DFT results

Cd₂GeSiAs₄ (space group I4̄), Ge on the Si site (Ge_Si), Δμ at the growth limit of lowest defect ΔH_f / r2SCAN+rVV10 with HSE06 band edges / formation energy with Fermi level in mid gap: 0.01 eV